First-principles data

- Sn<sub>3</sub>As<sub>3</sub>P (I2<sub>1</sub>3, No. 199), (111) surface plane: r2SCAN (remark: may be polar) surface energy 0.6 J/m2
- K3SrO (Cmcm), (010) surface, another cut: r2SCAN surface energy 0.1 J/m2
- Eu3Ta2O8 (I41/a): r2SCAN bulk modulus 126 GPa
- LaY3NiTe4 (R3m): r2SCAN density 6.47 g/cm³, energy above competing phases 154 meV/atom, cohesive energy 4.67 eV/atom, states at Fermi level 0.58 per eV per atom
- ZnSeS2 (Ama2): r2SCAN formation energy -0.3 eV/atom
- LiNdTe<sub>5</sub>Se (P2<sub>1</sub>/m, No. 11): vdW-DF3-opt2 density 6.19 g/cm³, energy above competing phases 75 meV/atom, states at Fermi level 0.15 per eV per atom
- ZnAl<sub>3</sub>GeN<sub>5</sub> (P1, No. 1): r2SCAN (remark: without LO-TO splitting) highest zone-center phonon frequency 819 cm-1
- wurtzite zinc monoselenide (P6<sub>3</sub>mc, No. 186), bands: hse06, direction: fastest, kelvin: 300, field: 100, length: 50: ensemble Monte Carlo (on r²SCAN's valleys corrected by HSE06) mean velocity of electrons over their first 50 nm at 100 kV/cm 3.55 10⁷ cm/s, electron mobility along the field by Monte Carlo 900 cm²/(V s)
- MgTiWO6 (R3): r²SCAN, for one domain at 0 K size of the longitudinal piezoelectric coefficient d along c 9.4 pC/N
- lithium copper zinc germanide (Li<sub>8</sub>Cu<sub>3</sub>ZnGe<sub>4</sub>) (P-43m, No. 215): r²SCAN+rVV10 volume 13 Å³/atom
- NbSiB (Pmmm, No. 47): r2SCAN net magnetic moment 0.0 μB/atom
- zinc platinum oxide (Zn<sub>2</sub>PtO<sub>4</sub>) (Imma, No. 74): r2SCAN volume 11 Å³/atom
- magnesium hafnium boride (Mg<sub>2</sub>HfB<sub>6</sub>) (Cmmm, No. 65): r2SCAN formation energy -0.5 eV/atom
- tin bismuth antimonide (Sn<sub>2</sub>BiSb<sub>4</sub>) (R-3m, No. 166): r2SCAN net magnetic moment 0.0 μB/atom
- intermetallic RuRh<sub>3</sub>In<sub>4</sub> (Cmmm, No. 65): r²SCAN+rVV10 volume 16 Å³/atom
- intermetallic MgHfIr<sub>2</sub> (Fm-3m, No. 225): r2SCAN resistivity at 300 K of a square wire 8 nm wide in r2SCAN 126.5 μΩ cm